Within PBE0-D3(BJ)//ωB97X-D3(BJ), the gas-phase ion-pair formation e⁻ + NHEt → NEt⁺ (rearranged) + H⁻ + e⁻ (parent molecule: ethylaminyl radical) (remark: not checked against measurements) is found to have a thermochemical threshold energy at 0 K of 9.87 eV. the gas-phase dissociative electron attachment e⁻ + SiMe2(NEt2) → SiMe(NEt2) + CH3⁻ was studied in r²SCAN-D4//ωB97X-D3(BJ) (remark: not checked against measurements), where its thermochemical threshold energy at 0 K equals 2.25 eV. Within CCSD(T)//ωB97X-D3(BJ), the gas-phase dissociative electron attachment e⁻ + SnMeF → SnMe + F⁻ (remark: not checked against measurements) is found to have a thermochemical threshold energy at 0 K of 1.76 eV. the gas-phase dissociative electron attachment e⁻ + phenol → OPh + H⁻ was studied in PBE0-D3(BJ)//ωB97X-D3(BJ) (remark: not checked against measurements), where its thermochemical threshold energy at 0 K equals 2.97 eV. Within r²SCAN-D4//ωB97X-D3(BJ), the gas-phase dissociative electron attachment e⁻ + SiEtCl → SiCl⁻ + C2H5 (remark: not checked against measurements) is found to have a thermochemical threshold energy at 0 K of 1.32 eV. Within CCSD(T)//ωB97X-D3(BJ), dissociative electron attachment to gas-phase InH(OH)₂ yielding H⁻ and In(OH)₂ (remark: not checked against measurements) is found to have a thermochemical threshold energy at 0 K of 2.21 eV. the gas-phase dissociative electron attachment e⁻ + SiFClBr → SiFCl + Br⁻ was studied in B2GP-PLYP-D3(BJ)//ωB97X-D3(BJ) (remark: not checked against measurements), where its thermochemical threshold energy at 0 K equals -1.17 eV. gas-phase dissociative attachment (e + SiF₂(OH) → OH + SiF₂⁻) was studied in ωB97M-V//ωB97X-D3(BJ) (remark: not checked against measurements), where its thermochemical threshold energy at 0 K equals 2.99 eV. the gas-phase dissociative ionization e⁻ + AsMe → As⁺ + CH3 + 2 e⁻ was studied in B2GP-PLYP-D3(BJ)//ωB97X-D3(BJ) (remark: not checked against measurements; an atom's spin-orbit lowering may be too small), where its thermochemical threshold energy at 0 K equals 11.99 eV. the gas-phase dissociative electron attachment e⁻ + SeH(NEtMe) → Se(NEtMe) + H⁻ was studied in PBE0-D3(BJ)//ωB97X-D3(BJ) (remark: not checked against measurements), where its thermochemical threshold energy at 0 K equals 2.03 eV. gas-phase dissociative attachment (e + RuBr₂(CO)₄ → CO + RuBr₂(CO)₃⁻) was studied in r²SCAN-D4//ωB97X-D3(BJ) (remark: not checked against measurements), where its thermochemical threshold energy at 0 K equals -1.69 eV. the gas-phase dissociative ionization e⁻ + SiF2ClBr → SiF2Cl + Br⁺ + 2 e⁻ was studied in PBE0-D3(BJ)//ωB97X-D3(BJ) (remark: not checked against measurements), where its thermochemical threshold energy at 0 K equals 15.81 eV. the gas-phase dissociative ionization e⁻ + TaCl3(OiPr) → TaCl2(OiPr) + Cl⁺ + 2 e⁻ was studied in r²SCAN-D4//ωB97X-D3(BJ) (remark: not checked against measurements), where its thermochemical threshold energy at 0 K equals 17.46 eV. dissociative electron ionisation of an isolated SnF₂(NH₂) molecule giving neutral SnF(NH₂), F⁺ and 2 outgoing electrons was studied in CCSD(T)//ωB97X-D3(BJ) (remark: not checked against measurements), where its thermochemical threshold energy at 0 K equals 20.23 eV. the gas-phase electron–ReCl₂ collision process yielding the ReCl⁺ fragment ion, a neutral Cl atom and 2 free electrons was studied in B2GP-PLYP-D3(BJ)//ωB97X-D3(BJ) (remark: not checked against measurements), where its thermochemical threshold energy at 0 K equals 12.35 eV. Within PBE0-D3(BJ)//ωB97X-D3(BJ), the gas-phase dissociative ionization e⁻ + 1-C4H8 → CH3CH2CHCH + H⁺ + 2 e⁻ (parent molecule: 1-butene) is found to have a thermochemical threshold energy at 0 K of 18.21 eV. Within ωB97M-V//ωB97X-D3(BJ), the gas-phase dissociative electron attachment e⁻ + NbOF2 → NbF2⁻ + O (remark: not checked against measurements) is found to have a thermochemical threshold energy at 0 K of 6.02 eV. the gas-phase dissociative electron attachment e⁻ + Li(dmae) → Li⁻ + dmae (dmae: 2-dimethylaminoethoxo) was studied in ωB97M-V//ωB97X-D3(BJ) (remark: not checked against measurements), where its thermochemical threshold energy at 0 K equals 3.79 eV. the gas-phase electron–CH₂FO collision process yielding the CH₂F⁺ fragment ion, a neutral O atom and 2 free electrons (parent molecule: fluoromethoxy radical) was studied in PBE0-D3(BJ)//ωB97X-D3(BJ) (remark: not checked against measurements), where its thermochemical threshold energy at 0 K equals 13.57 eV. Within ωB97M-V//ωB97X-D3(BJ), the gas-phase dissociative ionization e⁻ + Ge(OH)(acac) → Ge(acac)⁺ + OH + 2 e⁻ (acac: acetylacetonato) (remark: not checked against measurements) is found to have a thermochemical threshold energy at 0 K of 9.82 eV. the gas-phase dissociative electron attachment e⁻ + n-C4F9 → n-C3F7⁻ + CF2 (parent molecule: nonafluorobutyl radical) was studied in ωB97M-V//ωB97X-D3(BJ) (remark: not checked against measurements), where its thermochemical threshold energy at 0 K equals 0.11 eV. the gas-phase dissociative ionization e⁻ + WCl5(NHMe) → WCl5⁺ + NHMe + 2 e⁻ was studied in B2GP-PLYP-D3(BJ)//ωB97X-D3(BJ) (remark: not checked against measurements), where its thermochemical threshold energy at 0 K equals 10.93 eV. Within CCSD(T)//ωB97X-D3(BJ), the gas-phase dissociative ionization e⁻ + SiMe(OH)2 → Si(OH)2⁺ + CH3 + 2 e⁻ (remark: not checked against measurements) is found to have a thermochemical threshold energy at 0 K of 10.81 eV. dissociative electron attachment to gas-phase RuI(CO)₂ yielding I⁻ and Ru(CO)₂ was studied in r²SCAN-D4//ωB97X-D3(BJ) (remark: not checked against measurements), where its thermochemical threshold energy at 0 K equals -0.05 eV.